[r2SCAN+rVV10] Ba₂ScRuAsO₃ [P4/nmm]: magnetization M = 0.00 Bohr magnetons per atom
[DFT-PBEsol] V₂₀PTe₁₅ [Pm]: bulk modulus K = 72 GPa
[DFT-r2SCAN] RbCr3O5 [P21/m], (001) surface (remark: on (001), next to Cr): dissociative chemisorption energy of H₂ with fragments on neighbouring sites at the r²SCAN level = 1.33 eV
[DFT-r2SCAN] K₂Mg₂BiSb [P4mm]: shear modulus = 15 GPa, elastic modulus = 38 GPa